First-principles data

[r2SCAN+rVV10] bare Si(100) p(2×2) surface with tilted dimers, surface Si atom (bonded to 4 Si, and to Si of the adsorbate; 1.7 Å below the adsorbate-free surface's top heavy atom) beside reacted SiCl2 (split into ClSi (on Si) and Cl (on Si)), coverage 0.85 per nm² (remark: other products may be lower): shortest bond length Si-Si = 2.34 Å, longest bond length Si-Si = 2.41 Å, bond length Si-Si (to the adsorbate) = 2.59 Å